Computed values

When NaInSe2 in P-3m1 (-3% biaxial strain in the (0001) plane, other dimensions held) is calculated with DFT-HSE06, the calculated direct gap Eg,dir is 2.268 eV.
When orthorhombic Hf3ZrC4 in Cmmm is calculated with DFT-r2SCAN, the electrical resistivity at 300 K is 15.0 uOhm cm.
When trigonal SnTiS3Te in P3m1 is calculated with r2SCAN+D3(BJ)+SOC, the electronic DOS in a window of about ±0.2 eV centered on the Fermi energy is 0.524 states/eV per atom.
When monoclinic Zn2TiZr3N2 in Pm is calculated with DFT-PBEsol, the formation energy from the elements is -1.08 eV per atom.
When Rh3Zn in Pmmm is calculated with PBEsol+DMFT, the highest long-lived on-site d-electron moment in the paramagnetic (PM) phase is 0.152 Bohr magnetons, the largest unscreened (instantaneous) d-shell local moment is 1.286 Bohr magnetons and the quasiparticle mass enhancement is 1.245.
We ran PET-MAD-S 1.6 (machine-learned potential) on tetragonal ZnCd2CaTe4 in I-4 and found that its G_Hill is 11.17 GPa, its polycrystalline Young's modulus (Hill) is 30.52 GPa, its elastic modulus C11 is 46.36 GPa, its elastic modulus C12 is 33.12 GPa, its elastic modulus C13 is 33.58 GPa and its elastic modulus C33 is 49.89 GPa.
When cubic InRh2Zn in Fm-3m is calculated with DFT-PBEsol (remark: without LO-TO splitting), the maximum zone-center phonon frequency (no LO-TO splitting) is 211 1/cm.
When orthorhombic PdHf2Si2 in Immm is calculated with SevenNet-0 (machine-learned potential), the formation energy from the elements is -0.88 eV per atom.